DFT results

Within a mean-field microkinetic model on rev-vdW-DF2 (worse than guessing on published processes), thermal ALD of TiSi2 on Si-terminated C54-TiSi2(111) from Ti(CH3)2Cp2, then SiH2Cl2 (doses: 10 Pa for 2 s then 100 Pa for 10 s, with 5 s purges) (remark: this model missed its lab check; the model has no sink for the precursor's carbon, so any that stays limits growth; saturation is unsure, as dense layers rebuild the surface; no growth of TiSi2, with solid C favoured; that may be false, as this functional puts deposition too far uphill) is found to have a net Si growth per cycle at 200 °C of 0.00 atoms/nm², a net Ti growth per cycle at 200 °C of 0.00 atoms/nm², a net Si growth per cycle at 300 °C of 0.00 atoms/nm² and a net Ti growth per cycle at 300 °C of 0.00 atoms/nm².
Within a mean-field microkinetic model on optB88-vdW//rev-vdW-DF2 (worse than guessing on published processes), thermal atomic layer deposition of WSi<sub>2</sub> from WOCl<sub>4</sub> followed by SiH<sub>3</sub>CH<sub>3</sub> on the Si-terminated (112) surface of tetragonal WSi<sub>2</sub> (doses: 10 Pa for 2 s then 100 Pa for 10 s, with 5 s purges) (remark: this model missed its lab check; some by-products' volatility is assumed; saturation is unsure, as dense layers rebuild the surface; no growth of WSi2, with solid C favoured; that may be false, as this functional puts deposition too far uphill; not yet steady) is found to have a net Si growth per cycle at 300 °C of 0.10 atoms/nm² and a net W growth per cycle at 300 °C of 0.00 atoms/nm².
three-step thermal ALD of TaSi<sub>2</sub> with TaCl<sub>5</sub>, SiCl<sub>4</sub> and H<sub>2</sub> pulses, in that order, on Si-terminated TaSi<sub>2</sub>(10-12) (doses: 10 Pa for 2 s then 100 Pa for 10 s then 100 Pa for 10 s, with 5 s purges) was studied in a mean-field microkinetic model on RPBE//rev-vdW-DF2 (worse than guessing on published processes) (remark: this model missed its lab check; some by-products' volatility is assumed; no growth of TaSi2; that may be false, as this functional puts deposition too far uphill), where its net Si growth per cycle at 100 °C equals 0.00 atoms/nm², its net Ta growth per cycle at 100 °C equals 0.00 atoms/nm², its net Si growth per cycle at 200 °C equals 0.00 atoms/nm², its net Ta growth per cycle at 200 °C equals 0.00 atoms/nm², its net Si growth per cycle at 300 °C equals 0.00 atoms/nm² and its net Ta growth per cycle at 300 °C equals 0.00 atoms/nm².